## LaYBi2 (R-3m), Si substituting for Bi, 1 in 14
DFT-PBEsol results
DOS near E$_{F}$ (about ±0.4 eV): 0.296 states/eV per atom

## Sb$_{2}$Te$_{5}$ (C2/m), two-dimensional crystal, 1 layer thick
r²SCAN+D3(BJ) results
CBM depth below vacuum: 4.14 eV

## Mg$_{2}$Au$_{9}$(001) surface (C2/m), 18.7 Å thick film
DFT (r2SCAN) results
electron work function: 4.83 eV

## AuCu$_{5}$Sn$_{6}$(11-20) surface (P-31m), 10.8 Å thick film
hybrid DFT (HSE06) results
electron work function: 4.42 eV